Simulation summary

r2SCAN+rVV10 gives antipolar Pbca Hf₀.₅Zr₀.₅O₂ co-doped with 6.25% Ta on the cation sublattice and 3.12% N on the anion sublattice (fully relaxed Hf₁₅Zr₁₅Ta₂O₆₂N₂ supercell, one special quasi-random structure) a cell volume normalised by the number of cation sites of 33.14 Å³. optB88-vdW//r2SCAN+rVV10 gives the reaction MoO2Cl2 → MoO2Cl* + Cl* at a full inhibitor layer of pyrrole (bound by pyrrole → C4H4N* + ½ H2; 4.6 per nm²) on bare (110) face of molybdenum (1.54 nm² supercell) (remark: not checked against measurements; other bonds change too; the inhibitors move aside, over an unknown barrier) a reaction energy with the products still adsorbed, referenced to the separated reactants of -1.28 eV. RPBE gives interstitial F at the metastable form of the coincidence interface of tetragonal MoSi2(110) with O-terminated α-quartz SiO2(0001) (interfacial solute density of one atom per 1.59 nm², 9:7 surface cells in coincidence at 19°, SiO₂ side strained by 4.4% and 4%) (remark: the same calculation in r2SCAN missed its lab check; an idealized interface, with no sites tried inside the SiO2; the partner has distorted; the clean interface may be only metastable; the conductor would break within itself first; the fracture surfaces are metastable; the bare oxygen-rich face may have a lower form) a Δ(2γ_int) per solute atom in the Rice-Wang model, solute on the MoSi₂ fracture surface (negative = embrittling) of -0.12 eV. transition-state theory with Eckart tunneling on ωB97M-V//ωB97X-D3(BJ) gives the gas-phase ligand exchange Ir(acac)(CO)2 + AlI3 → IrI(CO)2 + Al(acac)I2 (acac: acetylacetonate) (remark: not checked against measurements; in ωB97M-V at 300 °C it's limited by collisions, so only an upper bound; one step's saddle wasn't found in DFT; overstated, as the saddle lies below the reactants) a log₁₀ of the second-order rate constant (cm³ molecule⁻¹ s⁻¹) in the infinite-pressure limit at 100 °C of -9.8, a log₁₀ of the second-order rate constant (cm³ molecule⁻¹ s⁻¹) in the infinite-pressure limit at 200 °C of -9.7, a log₁₀ of the second-order rate constant (cm³ molecule⁻¹ s⁻¹) in the infinite-pressure limit at 300 °C of -9.7 and a log₁₀ of the second-order rate constant (cm³ molecule⁻¹ s⁻¹) in the infinite-pressure limit at 400 °C of -9.8. HISS predicts that a defect pair of a hafnium-for-silicon substitution and an oxygen vacancy defect in low quartz (silicon(IV) oxide) (total magnetic moment 0 μB for q = +2 and 1 μB for q = +1, metastable configuration at q = +1) (remark: it has rearranged away from the named sites; one charge is never the lowest (negative U); an unsure charge correction; other motions may carry the capture; one vibration describes it poorly; such barriers missed their lab check, and real ones can be far lower) has a Marcus barrier for electron capture in charge state +2 of 0.42 eV. LAK on r2SCAN geometries predicts that an O atom (bonded to 2 In and 2 Zn; 2.65 Å from the defect) at interstitial H (charge +1; as a hydroxyl; nearest metals Zn at 2.3 Å, In at 2.6 Å, In at 2.7 Å, In at 2.8 Å and In at 2.9 Å) in amorphous indium gallium zinc oxide with an atomic ratio of In:Ga:Zn = 5:1:3 (remark: such values missed their lab check; a learned potential made the glass; the sign means little, as η is near 1) has a ¹⁷O quadrupolar coupling constant C_Q of 2.53 MHz. HSE06 predicts that Pt on Si's site next to interstitial O in diamond cubic Si in Fd-3m (charge -1, spin 1/2, about Cs symmetry, nucleus: Si with 4 Si at 2.33 to 2.37 Å, 3.99 Å from the atom with the most spin, mean of 2 alike) (remark: sensitive to the k-mesh; rough, as it's sensitive to the k-mesh; the isotropic part lacks core polarization) has a ²⁹Si A-tensor principal component of least magnitude of -13.8 MHz, a ²⁹Si A-tensor principal component of second-largest magnitude of -13.9 MHz and a largest-magnitude principal value of the ²⁹Si hyperfine tensor of -22.5 MHz. r2SCAN with a full core hole gives an O atom (neighbours Zn at 1.96 Å (which has 5 O), In at 2.04 Å (5 O), In at 2.13 Å (6 O)) in amorphous InGaZnO₄ (a-InGaZnO₄) (quenched sample #1, defects: none, rearranged to lower energy, broadening: 1 eV, energy calibration: measured ZnO peak) (remark: not checked against measurements; a learned potential made the glass) a σ_peak (O K-edge absorption, 1st of 2 peaks) of 1.00 Mb and a σ_peak (O K-edge, 2nd of 2 peaks) of 0.74 Mb. scalar-relativistic Hartree-Fock predicts that a pair of neutral Co and Cd atoms in vacuum (lowest-energy spin-unrestricted solution found) (remark: unlike r2SCAN's) has a number of unpaired electrons (nα − nβ) at r = 1 Å of 5, a number of unpaired electrons (nα − nβ) at r = 1.2 Å of 3, a number of unpaired electrons (nα − nβ) at r = 1.3 Å of 5, a number of unpaired electrons (nα − nβ) at r = 1.4 Å of 5, a number of unpaired electrons (nα − nβ) at r = 1.5 Å of 3 and a number of unpaired electrons (nα − nβ) at r = 1.6 Å of 3. r2SCAN gives a freestanding (110) thin film (t = 0.95 nm) of iridium (Ir) in Fm3̄m (7 ML, T = 300 K, I ∥ [001]) (remark: not checked against measurements) a conductance per unit width in the ballistic limit (Fermi energy shifted by -0.2 eV) of 18.0 G₀/nm, a conductance per unit width in the ballistic limit (Fermi energy shifted by -0.1 eV) of 17.9 G₀/nm, a conductance per unit width in the ballistic limit (Fermi energy shifted by +0.1 eV) of 14.7 G₀/nm and a conductance per unit width in the ballistic limit (Fermi energy shifted by +0.2 eV) of 14.3 G₀/nm. B2GP-PLYP-D3(BJ)//ωB97X-D3(BJ) predicts that the gas-phase electron-impact dissociative ionization Sc(OH)₃ + e⁻ → OH⁺ + Sc(OH)₂ + 2e⁻ (remark: not checked against measurements) has a 0 K thermochemical threshold energy of 18.38 eV. HSE06-D3(BJ)//r2SCAN+rVV10 predicts that the reaction O-H* + Ru(tmm)(CO)3 → O-Ru(CO)3(tmm·H)* (Ru(tmm)(CO)3 = tricarbonyl(trimethylenemethane)ruthenium) at a full inhibitor layer of aniline (bound by aniline + OH* → C6H6N* + H2O; 2.3 per nm²) on hydroxylated monoclinic ZrO₂(1̄11) facet bearing 4.5 bridging OH groups per square nanometer (1.33 nm² supercell) (remark: not checked against measurements; from a constrained structure, not a true saddle; the true top may be higher) has an apparent activation energy relative to the separated reactants of 0.90 eV, a reaction barrier from the adsorbed state of 1.80 eV and a shift of the transition-state energy by the inhibitor, inhibited less uninhibited surface, each at its best site of 0.71 eV. CCSD(T)//ωB97X-D3(BJ) gives the gas-phase electron-impact dissociative ionization e + SnF₃(NH₂) → SnF₂(NH₂)⁺ + F + 2e (remark: not checked against measurements; a structure keeps a stray imaginary mode) a 0 K thermochemical threshold energy of 13.53 eV. HSE06 predicts that tetragonal P42/nmc ZrO₂ with Bi substituting 12.5% of the cation sites and charge-compensating vacancies on 3.12% of the O sites (fully relaxed Zr₂₈Bi₄O₆₂ supercell, one special quasi-random structure) (remark: the same calculation in r2SCAN+rVV10 missed its lab check; the tetragonal cell is distorted, and is tetragonal only on average) has a mean strain-clamped static permittivity, electronic plus ionic of 46.5, a smallest principal component of the clamped static dielectric tensor of 24.6, an intermediate principal static κ at fixed strain of 45.3 and a maximum principal value of the clamped static dielectric tensor (constant strain) of 69.6. ωB97M-V//ωB97X-D3(BJ) gives the gas-phase electron-impact dissociative ionization CHF₂CF₂CH₂F + e⁻ → CH₂F⁺ + CHF₂CF₂ + 2e⁻ (parent molecule: 1,1,2,2,3-pentafluoropropane) a 0 K thermochemical threshold energy of 13.01 eV. PBEsol on rescaled r2SCAN geometries gives one oxygen atom introduced into the amorphous Ta₅₀C₂₅N₂₅ structure (mean over cells, most stable site half filled in equilibrium with ideal triplet O2 gas) (remark: not checked against measurements; a most stable site has a host atom moved to another place, and a lower one may have been missed; a learned potential made the glass) a log10 of the gas pressure in bar at 25 °C of -123.2, a log10 of the gas pressure in bar at 100 °C of -96.5 and a log10 of the gas pressure in bar at 400 °C of -49.3. r2SCAN+rVV10 gives the reaction N-H* + TiCl4 → N-TiCl3* + HCl at a full inhibitor layer of acetic acid (bound by AcOH + NH2* → C2H3O2* + NH3; 4.3 per nm²), less one molecule per cell, on a-Si₃N₄ with 4.3 NH₂/nm² and 4.3 NH/nm² (1.16 nm² supercell) (remark: not checked against measurements; its edge-sharing tetrahedra may be unusually reactive; one patch of a glass that a learned potential made; the slab has a lower form) an apparent activation energy relative to the separated reactants of -0.15 eV, a reaction barrier from the adsorbed state of 1.28 eV, a reaction energy with the products still adsorbed, referenced to the separated reactants of -0.39 eV and an E(separated products) − E(separated reactants) of -0.35 eV. B2GP-PLYP-D3(BJ)//ωB97X-D3(BJ) gives the gas-phase dissociative ionization e⁻ + W(CO)3(PH3) → W(CO)3 + PH3⁺ + 2 e⁻ (remark: not checked against measurements) a 0 K thermochemical threshold energy of 11.41 eV. PBEsol ΔSCF on HSE06 geometries predicts that a Si atom (bonded to 1 H at 1.74 Å and 4 C at 1.90 to 2.00 Å; bonded to the added H; 3.1 Å into the 4H-SiC from the interface at the Si face (0001) of 4H-SiC) at interstitial H (charge -1; 2.5 Å into the 4H-SiC from the interface at the Si face (0001) of 4H-SiC) in a stack of nitrided SiO2 on the polar faces of 4H-SiC (remark: atoms' shifts narrowly missed their lab check; one small model of the interface; the frozen core made Si's shifts 12% too large in test molecules) has an EB(Si 2p, with defect) − EB(Si 2p, same atom without defect) of -0.57 eV, an initial-state part of the defect-induced Si 2p BE shift (same atom, with vs. without the defect) of -0.52 eV and a Si 2p ΔBE, final-state part (with defect minus without, same atom) of -0.05 eV. r2SCAN predicts that gallium monoarsenide (GaAs) in F4̄3m (fully relaxed (111)[1̄1̄2] shear deformation) has an interatomic distance of the most elongated Ga-As neighbor pair at 17.5% applied shear strain of 2.501 angstrom, an interatomic distance of the most elongated Ga-As neighbor pair at 21% applied shear strain of 2.526 angstrom, an interatomic distance of the most elongated Ga-As neighbor pair at 24.5% applied shear strain of 2.557 angstrom, an interatomic distance of the most elongated Ga-As neighbor pair at 28% applied shear strain of 2.597 angstrom, an interatomic distance of the most elongated Ga-As neighbor pair at 31.5% applied shear strain of 2.646 angstrom and an interatomic distance of the most elongated Ga-As neighbor pair at 35% applied shear strain of 2.699 angstrom. PBE0-D3(BJ) on r2SCAN+rVV10 geometries predicts that the reaction Si-F + HCl → Si-Cl + HF of one molecule with one Si-F bond in fluorosilicate glass (SiOF) with 7% F (modelled as Si36F8O68) (at one 1.57 Å bond picked as typical, with the attacked Si bonded to 1 F and 3 O, and the leaving F to 1 Si) (remark: barely checked against measurements; the glass is a bond-switching model; probably about 0.2 eV too low, to judge by coupled cluster on molecules) has a TS energy (relative to the isolated molecule and bare glass) of 1.64 eV and an ETS − E(lowest state of the molecule beside the bond) of 2.02 eV. r2SCAN with HSE06 band edges predicts that a phosphorus-for-oxygen substitution in α-aluminium oxide (remark: the carriers may be the host's own; a charge may not be stable; this method missed its lab check) has a max. stable charge state q of 7 e. r2SCAN + spin-orbit coupling gives Ba₃Li₄Sb₄ in Immm (r2SCAN-optimized geometry with lattice parameters a < b < c) (remark: without dispersion, so weakly bound layers or chains may lie too far apart; its Fermi surface is small, so slight doping could change this greatly; it has a gap, or nearly one, in some functional, so may be no metal) a G/A (ballistic) across (001) of 0.00637 ×10¹⁵ S/m², a G/A (ballistic) across (100) of 0.0226 ×10¹⁵ S/m², a G/A (ballistic) across (010) of 0.0350 ×10¹⁵ S/m², a G/A (ballistic) across (110) of 0.0277 ×10¹⁵ S/m², a G/A (ballistic) across (101) of 0.0217 ×10¹⁵ S/m² and a G/A (ballistic) across (011) of 0.0322 ×10¹⁵ S/m². HSE06 gives interstitial Ru in monoclinic HfO2 in P21/c (charge +2, spin 1, about Ci symmetry, nucleus: O with 1 Ru at 2.00 Å and 3 Hf at 2.12 to 2.22 Å, 2.0 Å from the atom with the most spin, mean of 2 alike) (remark: the ground state is unsure) a p-projected spin magnetization within the atom's PAW sphere of 0.027 electrons.